crystal, symmetry, theory, incompressibility [GPa]
AlTiO3F, P42/m, r²SCAN, 198
Ta4WC4, No. 87, r²SCAN, 307
MgSc3Rh4Te4, P-43m, r2SCAN+rVV10, 119
HfTi2Au6, No. 71, r²SCAN, 163
Nb10ZnAl4, No. 87, r²SCAN, 157
Mg9V2O12, No. 12, r2SCAN+U, 163
Ti8TaW11N20, P4mm, r²SCAN, 327
Sc2ON, R-3m, r²SCAN, 199